Simulation summary

When HfCoSn (space group #216) (spin-restricted) is calculated with r²SCAN, the volume is 18.8 Å³ per atom.